When migration of the P interstitial in Pd (Fm-3m) is calculated with DFT-r2SCAN (remark: not checked against measurements; run without spin, though r2SCAN would give the crystal moments), the migration barrier for diffusion in three dimensions (without zero-point energy) is 1.38 eV and the migration barrier for diffusion in three dimensions (with zero-point energy) is 1.35 eV.
When migration of the S interstitial in ZrN (Fm-3m) (at rest S takes a site of N and pushes that atom out) is calculated with PBEsol on rescaled r2SCAN geometries (remark: not checked against measurements; the lowest interstitial has a host atom off its site, which may take a high barrier to reach; in the undisturbed crystal it would dissolve less, bind to vacancies much more strongly and perhaps move faster; the small cell strains the interstitial, raising its energy; the small cell strains the saddle, raising its energy; a lower path may have been missed), the migration barrier for diffusion in three dimensions (without zero-point energy) is 3.30 eV and the migration barrier for diffusion in three dimensions (with zero-point energy from r2SCAN) is 3.29 eV.
When migration of the B interstitial in V2AlC (P63/mmc) is calculated with r2SCAN+rVV10 on rescaled r2SCAN geometries (remark: not checked against measurements), the migration barrier for diffusion in three dimensions (without zero-point energy) is 2.81 eV and the migration barrier for diffusion in three dimensions (with zero-point energy from r2SCAN) is 2.85 eV.
When migration of the He interstitial in RuSi (Pm-3m) is calculated with DFT-r2SCAN (remark: not checked against measurements; the barrier differs much at the rougher settings that chose the path), the migration barrier for diffusion in three dimensions (without zero-point energy) is 0.62 eV and the migration barrier for diffusion in three dimensions (with zero-point energy) is 0.56 eV.